Computed values

compound & symmetry & system & method & remark & distance from the Au atom to its nearest neighbour, Te (charge -2) [Å] & displacement of the Au atom from the lattice site (charge -2) [Å] \\
\hline
monoclinic BiSbTe3 & P2/m & Au_Sb, atomically ordered alloy & DD-RSH-CAM & this charge state isn't settled & 2.69 & 1.30 \\